First-principles data

crystal	space group	system	method	remark	result
Nb–ring bond cleavage on Si-terminated NbSi$_{2}$(10$\bar{1}$2) (Nb(cyclo[CCHCHCHCH])* → Nb* + cyclo[CCHCHCHCH]*)	-	-	rev-vdW-DF2	this method missed its lab check; the surface itself rearranges; a much lower path may exist; DFT didn't follow the whole path; the saddle is mainly another motion than the bond's breaking	transition-state energy relative to the adsorbed reactant 2.76 eV
amorphous indium gallium zinc oxide with an atomic ratio of In:Ga:Zn = 4:1:1	-	In atom (bonded to 6 O; 3.81 Å from the defect) at an O vacancy (charge 0; the missing O was bonded to 2 In, 1 Ga and 1 Zn; nearest metals Ga at 1.3 Å, In at 2.0 Å, In at 2.4 Å, Zn at 2.5 Å and In at 3.5 Å)	LAK on r2SCAN geometries	such values missed their lab check, which had only other elements; a learned potential made the glass	¹¹⁵In quadrupole coupling C_Q (eQV_zz/h) 248 MHz
gaseous WCp2H	-	name: bis(cyclopentadienyl)hydridotungsten	ωB97X-D3(BJ)	-	Hirshfeld partial charge on tungsten 0.20 e; Hirshfeld (stockholder) charge per cyclopentadienyl fragment -0.04 e; Hirshfeld charge of the lone H atom attached to the central W atom -0.11 e; Hirshfeld spin density on W 0.81; Hirshfeld spin population on each cyclopentadienyl ligand 0.09; Hirshfeld spin population ρ$_{spin}$ of the single-atom H substituent on the central W 0.00
SiO$_{2}$ on strained Si$_{0.75}$Ge$_{0.25}$(110), lattice-matched in-plane to Si	-	Si dangling bond (backed by three Si, a centre of the Pb family) near the interface, 0.9 Å into the Si0.75Ge0.25 from interface 1, total charge 0, reaction: Si• + H2 → Si-H + H	HISS	one path at one site in one model; the released atom ends up bonded, not free; the products have a lower arrangement; the same calculation in HSE06 missed its lab check	energy of the final state with respect to the neutral dangling bond plus free H$_{2}$ 0.43 eV
reaction TaH$_{2}$F$_{2}$(g) → TaHF$_{2}$(g) + H(g)	-	-	B2GP-PLYP-D3(BJ)//ωB97X-D3(BJ)	not checked against measurements; a ground state's spin is unsure	D_0 2.99 eV
non-crystalline SiO$_{2}$ with 4.1 surface OH groups per square nanometer	-	reaction O-H* + InMe3 → O-InMe2* + CH4 (InMe3 = trimethylindium) at a full inhibitor layer of (dimethylamino)trimethylsilane (bound by SiMe3(NMe2) + H* → SiC3H9* + C2H7N; 2.8 per nm²), less one molecule per cell,, cell footprint 1.45 nm², gas pressure set to 10 Pa	transition-state theory on rev-vdW-DF2//r2SCAN+rVV10	not checked against measurements; one patch of a glass that a learned potential made; the slab has a lower form; with estimated vibrations	log10 of the net rate per site in s⁻¹ at 150 °C, for this reaction in the absence of competing ones -4.1; log10 of the net rate per site in s⁻¹ at 250 °C, for this reaction in the absence of competing ones -3.7; log10 of the net rate per site in s⁻¹ at 350 °C, for this reaction in the absence of competing ones -3.4
Mo(110), with half a layer of O in threefold hollows (2×1)	-	O atom (bonded to S) of intact adsorbed MeSO3H, coverage 0.89 per nm²	r2SCAN+rVV10	at best metastable, as a reacted form is lower	bonded O–S distance 1.42 angstrom; height z (z = 0 at the top heavy atom of the adsorbate-free surface) 3.4 angstrom
substitutional Mg at a site 1.8 Å below the Ir(100) surface	-	-	BEEF-vdW on rescaled rev-vdW-DF2 geometries	the same calculation in rev-vdW-DF2 missed its lab check on pure metals; the real surface reconstructs, unlike this one	formation energy of substitutional Mg on the Ir site (referenced to the elemental solids) -0.67 eV; E$_{seg}$ (vs. equivalent site 3.8 Å deep, negative when this site is preferred) -0.12 eV
TiO$_{2}$:La (rutile, 2 La_Ti + 1 V_O in 8 f.u.)	-	-2% biaxially strained (001) film, most favorable arrangement found, P1 structure, a ≤ b in the ideal rutile setting	r2SCAN+rVV10	not checked against measurements; the rutile cell is partly reconstructed	unit cell parameter a 4.903 angstrom; unit cell parameter b 4.963 angstrom; lattice constant c 3.179 angstrom; volume per f.u. 37.64 Å³; maximum deviation of the cell angles from 90° 11.9 deg
2H-Se$_{2}$W	-	Si at the Se position (Si$_{\mathrm{Se}}$)	hybrid DFT (HSE06)	a charge may not be stable	lowest thermodynamically stable charge state -2 e
reaction RuCp2* → Ru(Cp)* + (Cp)* on Ru(0001) precovered with 1.9 (Cp) per nm²	-	A = 1.59 nm²	r2SCAN+rVV10//rev-vdW-DF2	the same calculation in rev-vdW-DF2 missed its lab check on clean surfaces' barriers; DFT didn't follow the whole path; it binds differently on the clean surface; the clean surface's value is doubtful	change in transition-state energy from the clean surface, with both energies relative to the gas 0.74 eV
amorphous In-Ga-Zn oxide (In:Ga:Zn = 1:3:6)	-	Ga atom (bonded to 4 O; 3.88 Å from the defect) at interstitial H (charge -1; as H on metal; nearest metals Zn at 1.6 Å, Zn at 1.7 Å, Zn at 2.7 Å, Zn at 3.0 Å and Zn at 3.0 Å)	LAK on r2SCAN geometries	such values missed their lab check; a learned potential made the glass; usually not the lowest form at this charge	NQCC C_Q for Ga-71 21.9 MHz
Cu2HgSnTe4	I-42m, no. 121	r2SCAN structure	r2SCAN with spin–orbit coupling + Boltzmann transport with a constant mean free path	the same calculation in r2SCAN missed its lab check; without dispersion, so weakly bound layers or chains may lie too far apart; its Fermi surface is small, so slight doping could change this greatly; it has a gap, or nearly one, in some functional, so may be no metal	apparent Hall density at T = 295 K based on the magnitude of the average R$_{H}$ 0.0422 ×10²² cm⁻³; Hall mobility at 295 K normalized to a 1 nm mean free path 3.30 cm²/Vs
gas-phase reaction Cd(NEtMe)2 → Cd(NEtMe) + NEtMe	-	-	r2SCAN-D4//PBE0-D3(BJ)	not checked against measurements	reaction enthalpy for bond cleavage at 298 K 189.4 kJ/mol
rutile TiO$_{2}$ supercell (8 formula units) with 1 La substituting for Ti and 1 F for O	-	space group P1, lowest-energy configuration sampled, fully relaxed at zero pressure, a ≤ b in the parent rutile frame	DFT (LDA)	the same calculation in r2SCAN+rVV10 missed its lab check; the rutile cell is partly reconstructed; the cell is polar, so this may be a frozen ferroelectric's response; undoped rutile TiO2 comes out much too soft	ω$_{soft}$ (E ∥ a) 223 cm-1; soft-mode wavenumber along b 226 cm-1; frequency of the c-polarised soft phonon 123 cm-1; a-axis soft-mode contribution normalized to the a-axis ionic dielectric constant 0.19; Δε$_{soft}$/ε$_{ion}$ along b 0.14; fractional soft-mode contribution to ε$_{ion}$ along c 0.13
NH3 adsorbed on zinc-blende ZnS(110), with one H2S for each top Zn, a third of them split into SH and H	-	molecular adsorption, coverage 0.82 nm⁻²	r2SCAN+rVV10 in VASP	not checked against measurements; the surface is metastable, as it has a lower form; at best metastable, as a reacted form is lower in r2SCAN+rVV10	adsorption energy (negative if bound) -0.49 eV
Si(100)-(2×1), with one H on each dimer atom	-	reaction Si-H* + HfCl4 → Si-Cl* + HfHCl3, 1.18 nm² cell, gas at 10 Pa	transition-state theory on r2SCAN+rVV10	this method missed its lab check on sticking probabilities	log10 of the net rate per site in s⁻¹ at 150 °C, for this reaction in the absence of competing ones -9.7; log10 of the net rate per site in s⁻¹ at 250 °C, for this reaction in the absence of competing ones -7.8; log10 of the net rate per site in s⁻¹ at 350 °C, for this reaction in the absence of competing ones -6.6; log10 of the net rate per site in s⁻¹ at 450 °C, for this reaction in the absence of competing ones -5.7
an isolated pair of neutral Cu and Cs atoms	-	lowest electronic state found, head-on collision, by centre-of-mass energy	scalar-relativistic ωB97M-V	not checked against measurements	minimum approach distance at an energy of 1 eV 2.049 angstrom; minimum approach distance at an energy of 3 eV 1.885 angstrom; minimum approach distance at an energy of 10 eV 1.636 angstrom; minimum approach distance at an energy of 30 eV 1.383 angstrom; minimum approach distance at an energy of 100 eV 1.106 angstrom; minimum approach distance at an energy of 300 eV 0.877 angstrom
gaseous CuF2	-	name: copper difluoride	CCSD(T)//ωB97X-D3(BJ)	-	vertical ionization energy 13.43 eV
Si3Ge (P-4m2) with As on 0.694% of the Si sites (2.5×10²⁰ cm⁻³)	-	ordered alloy, periodic array of neutral dopants, site beside 2 Si and 2 Ge, at the undoped r2SCAN lattice, site symmetry mm2, no spin-orbit coupling	LAK on r2SCAN geometries	the same calculation in HSE06 missed its lab check; another form is close in energy, and other methods may prefer it	optical effective mass along the c axis (undoped host, rigid bands, same electron concentration) 0.359 m_0; optical effective mass normal to c of the undoped host at the same electron density in the rigid-band approximation 0.515 m_0
an isolated pair of neutral Ga and Pb atoms	-	lowest electronic state found, head-on collision, by centre-of-mass energy	scalar-relativistic r2SCAN	not checked against measurements	minimum approach distance at an energy of 300 eV 0.928 angstrom; minimum approach distance at an energy of 1000 eV 0.685 angstrom; minimum approach distance at an energy of 3000 eV 0.504 angstrom
the reaction Ni(CH2CHCH2)2* → Ni(CH2CHCH2)(CH2CHCH)* + H* on Ni/Si-terminated NiSi(111)	-	-	optB88-vdW//rev-vdW-DF2	the same calculation in rev-vdW-DF2 missed its lab check	transition-state energy relative to the adsorbed reactant 1.21 eV; E$_{TS}$ relative to the gas-phase reactant -2.04 eV
supported Ir_2 cluster on bare RuAl(110)	-	lowest in energy among the flat-lying isomers	DFT-PBEsol	-	minimum Ir–Ir distance within the cluster 2.48 angstrom; d$_{min}$ to surface Al 2.38 angstrom; cluster charge by Bader (QTAIM) partitioning -1.19 e; cluster-projected net spin moment, Hirshfeld scheme 0.0 μ_B; adhesion energy relative to the free cluster frozen in its supported geometry (positive = bound) 10.06 eV
non-defect O atom near the interface of a-InGa$_{3}$Zn$_{2}$O$_{8}$ with an a-Al$_{2}$O$_{3}$ overlayer	-	1.2 Å into the amorphous Al2O3 from interface 1, total charge +1, reaction: O-H → H on another O, sought towards the channel's middle	hybrid DFT (HSE06)	one path at one site in one model; the products have a lower arrangement; not checked against measurements	reverse reaction barrier 0.95 eV
rutile (101) TiO$_{2}$/SiO$_{2}$ SL	-	stress-free P21 phase, 1/3 cation-plane repeat, a, b, c directions of ideal rutile	DFT (LDA)	not checked against measurements; functionals disagree on how polar it is; undoped rutile TiO2 comes out much too soft	mean Ti polar displacement along the a axis 0.000 angstrom; mean polar off-centring of titanium along the b axis 0.116 angstrom; site-averaged Ti polar displacement δ$_{c}$ 0.000 angstrom
fully strained Si$_{0.75}$Ge$_{0.25}$(001)-(2×1) on the Si lattice, H-covered, in-plane strain −1.0%	-	reaction H* + H* → H2(g) (recombinative desorption) at neighbouring atoms of two dimers in one row (Ge-H and Ge-H), surface supercell of 2.36 nm²	transition-state theory on r2SCAN+rVV10	this method missed its lab check on barriers; one random arrangement of the alloy	log10 k (k in s⁻¹) at 400 °C 1.9; log10 k (k in s⁻¹) at 600 °C 4.8; log10 k (k in s⁻¹) at 800 °C 6.7; log10 k (k in s⁻¹) at 1000 °C 7.9
interstitial La atom in organosilicate glass (SiCOH) with a single methyl group per Si	-	defect charge 0, energetically preferred site of each cell, arithmetic mean over cells	r2SCAN+rVV10 on r2SCAN geometries	not checked against measurements; the glass is a bond-switching model	formation energy with μ_La = E(bulk La) 0.95 eV; solution energy relative to an isolated La atom -3.26 eV
amorphous indium gallium zinc oxide with an atomic ratio of In:Ga:Zn = 2:1:3	-	O vacancy holding one H (charge 0; as H on metal; the missing O was bonded to 1 In and 3 Zn; nearest metals Zn at 1.9 Å, Zn at 2.2 Å, In at 2.2 Å, Zn at 2.4 Å and Zn at 3.2 Å)	hybrid DFT (HSE06)	not checked against measurements; a learned potential made the glass; it may ionize in a larger cell	relative energy referenced to the average of the two adjacent charge states (if positive, not stable at any Fermi level) 1.22 eV
gas-phase reaction Ga(vinyl)Cl2 → GaHCl2 + C2H2	-	-	ωB97M-V//PBE0-D3(BJ)	not checked against measurements	enthalpy of activation at 298 K (one step) 251.4 kJ/mol; Gibbs free energy of activation at 298 K and 1 bar (one step) 253 kJ/mol; Gibbs free energy of activation at 500 K and 1 bar (one step) 253 kJ/mol; Gibbs free energy of activation at 700 K and 1 bar (one step) 253 kJ/mol
reaction Ti(CH3C(CH2)CH3)CpCl2* → TiCpCl2* + CH3C(CH2)CH3* on Al-terminated Al3Ti(110)	-	-	harmonic transition-state theory on r2SCAN+rVV10//rev-vdW-DF2	the same calculation in rev-vdW-DF2 missed its lab check on barriers; may include the slab's own magnetism; the barrier may be far too high, as the path may not begin at the reactant's lowest pose	log10 of the reverse rate constant in s⁻¹ at 300 °C, per site at unit coverages 0.5
isolated Ti⁰–Au⁰ atom pair	-	spin-polarized (unrestricted), lowest state found	scalar-relativistic PBE0	unlike r2SCAN's	number of spin-up minus spin-down electrons with the atoms 0.35 Å apart 1
a shorted capacitor of polar (Pca21) Hf0.5Zr0.5O2 (001) between Co-ended CoSi2(001) electrodes	-	8 cation planes thick, ordered alloy, fluorite-type CoSi2 strained to fit the film, abrupt single-domain model, polarization counted from cubic fluorite, polarized from bottom to top, with one O vacancy in the outermost layer at the top interface, one per 53 Å², neutral cell	LDA on r2SCAN+rVV10 geometries	not checked against measurements; the electrode is strained by up to 5.1%	uncorrected E$_{vac}$ relative to O$_{2}$ at 0 K 5.16 eV